Computed values

| compound | symmetry | theory | result |
|---|---|---|---|
| hexagonal CaLaPd4Ga2 | No. 187 | r²SCAN | C11 149 GPa; C12 76.2 GPa; C13 47.7 GPa; C33 86.8 GPa; C44 23.1 GPa |
| monoclinic La2MgTiO6 (lanthanum magnesium titanate) | No. 14 | r²SCAN shifted to the HSE06 gap | refractive index extrapolated to infinite wavelength 2.11; high-frequency dielectric constant ε∞ 4.45; refractive index n (λ = 589 nm) 2.16; birefringence Δn at long wavelengths 0.026; birefringence Δn at 589 nm 0.028; Vd 33 |
| C17H16O2 | P-1 | r²SCAN+rVV10 | C 2p orbital occupancy per atom 2.8; occupied C 2p band center relative to the valence band maximum -4.75 eV; H 1s orbital occupancy per atom 0.7; occupied H 1s band center relative to the valence band maximum -5.29 eV; O 2p orbital occupancy per atom 4.4; occupied O 2p band center relative to the valence band maximum -3.85 eV |
| cubic ScRuRhSb | No. 216 | r²SCAN | ΔHf -0.70 eV per atom |
| SrZnO2 | P3121 | r²SCAN | Zn quadrupolar coupling magnitude 17.3 MHz; highest Zn NQR frequency 4.97 MHz; Vzz at the O nucleus 6.17 ×10²¹ V/m²; oxygen electric field gradient (EFG) asymmetry parameter 0.25; O quadrupolar coupling magnitude 3.82 MHz; highest O NQR frequency 1.13 MHz |
| orthorhombic ZrAgZn14 | No. 38 | r²SCAN | DOS at EF 0.23 per eV per atom |
| C12H28O4P2Se4 | P-1 | r²SCAN+rVV10 | Bader partial charge averaged over C sites 0.13 e; Bader partial charge averaged over H sites 0.03 e; Bader partial charge averaged over P sites 2.14 e; Bader partial charge averaged over O sites -1.35 e; Bader partial charge averaged over Se sites -0.31 e |
| Hf2C | Fd-3m | r²SCAN | plasma energy 2.77 eV; rms Fermi velocity ⟨v_F²⟩^(1/2) 3.81 ×10⁵ m/s; interconnect figure of merit ρλ 29.7 ×10⁻¹⁶ Ω m² |